Calculated properties

We ran r2SCAN on Sr₂AlGeP (space group P2₁/m) and found that its average first-shell bond length around the Sr site is 3.244 Å.